Computed values

Task: estimate the optB88-vdW result for rhombohedral AuNb2C in R-3m.
Answer: density of states within about 0.2 eV of the Fermi level 0.524 states/eV per atom and mean Fermi velocity 4.527 10⁵ m/s

Task: estimate the r2SCAN result for BaMg4La in F-43m.
Answer: volume 31 Å³ per atom

Task: estimate the HLE16 result for cubic SnMg4GeO8 in F-43m (remark: doubtful).
Answer: hole mass (harmonic mean over directions) 1.194 m_e

Task: estimate the HSE06 result for hexagonal NbZr2N in P63/mmc.
Answer: theoretical band gap 0.0 eV

Task: estimate the TPSSh result for LiH in R3m (-1.5% biaxial strain in the (0001) plane).
Answer: theoretical smallest direct gap 4.339 eV, energy relative to the unstrained cell 3.414 meV/atom and mean in-plane stress, positive in tension -2.153 GPa

Task: estimate the PBEsol result for tetragonal PbSrP in P4/nmm (remark: without LO-TO splitting).
Answer: highest zone-center phonon 318 cm⁻¹

Q: What does PBEsol give for trigonal Nb2HfC3 in P-3m1?
A: The phonon-limited resistivity at 300 K is 22 μΩ cm.

Q: What does r2SCAN give for orthorhombic InHg2KSe4 in I222 (+3% [100]/[010] shear strain)?
A: The mean distance to the nearest neighbour is 2.629 Å, the shortest distance from Se to its first shell of neighbours is 2.473 Å and the longest distance from Se to its first shell of neighbours is 2.615 Å.

Q: What does r2SCAN give for IrAlS in Pmn21?
A: The formation energy is -0.6 eV per atom.

Q: What does optB88-vdW give for tetragonal Ga3BP4 in P-4m2?
A: The volume is 19 Å³ per atom.

Task: estimate the HSE06 result for orthorhombic InTa3 in Cmmm.
Answer: density of states within about 0.2 eV of the Fermi level 0.637 states/eV per atom and mean Fermi velocity 4.722 10⁵ m/s

Q: What does vdW-DF2 give for tetragonal CuSiP2 in I-42d?
A: The volume is 19 Å³ per atom.

Q: What does PBEsol give for monoclinic AgSeO3 in P21/m?
A: The volume is 12 Å³ per atom.

Task: estimate the r2SCAN result for orthorhombic Pb3S2Se in Immm.
Answer: formation energy -0.7 eV per atom

Task: estimate the vdW-DF result for MgCd2Hg2Se5 in I-4m2 (-2.4% uniaxial strain along [110]).
Answer: energy relative to the unstrained cell 1.113 meV/atom and uniaxial stress, positive in tension -0.454 GPa

Task: estimate the PBEsol result for monoclinic Tl3Sr2BaS3Cl3 in Cm (under biaxial strain of -1% in the (001) plane).
Answer: static dielectric constant 10

Task: estimate the LDA result for orthorhombic Zn6Ni3Rh2Co in Immm (remark: doubtful: it includes the strain energy of another functional's geometry).
Answer: energy of mixing from RhNiZn2 and CoNiZn2 in the Fm-3m structure 3.905 meV/atom

Q: What does SCAN+rVV10 give for rhombohedral SrCaSeTe in R3m?
A: The electron effective mass is 0.37 electron masses.

Task: estimate the HSEsol result for tetragonal SnIn2CdN4 in I-42m.
Answer: theoretical band gap 0.6 eV

Q: What does PBEsol+D3(BJ) give for rhombohedral ZnMgS2 in R3m (remark: doubtful: it includes the strain energy of another functional's geometry)?
A: The formation energy is -1.2 eV per atom.

Task: estimate the r2SCAN+D4 result for Na2Ga2OSe3 in C2.
Answer: static dielectric constant 10

Task: estimate the HSE06+D3(BJ) result for CH2N4 in P1 (at 2 GPa).
Answer: lowest optical phonon at the zone centre (negative if imaginary) 146.6 cm⁻¹

Q: What does PBEsol give for tetragonal Na5F4Br in I4/m?
A: The electron effective mass is 0.47 electron masses.

Task: estimate the PET-OMat-S (machine-learned potential) result for Co3Ni in Pm-3m (at 1.5 GPa).
Answer: volume 11 Å³ per atom